Formula & Space group & Case & Theory & Result \\
\hline
Li7 O6 Ta1 & R3 & +1% equibiaxial strain in (10$\bar{1}$0) & hybrid DFT (HSE06) & volume per atom 9.3 Å³/atom \\
ReNi7 & P-6m2 & - & PET-OMat-S (machine-learned potential) & heat of formation 0.03 eV atom⁻¹ \\
C8 Nb1 Si7 & P3m1 & - & PET-OMat-S (machine-learned potential) & softest optical mode frequency at q = 0 (negative if unstable) 70.89 cm^-1 \\
Ge1 Se4 Te1 Zn4 & I4/m & - & N12 & electronic density of states near the Fermi level (within about 0.2 eV) 0.159 states/eV per atom \\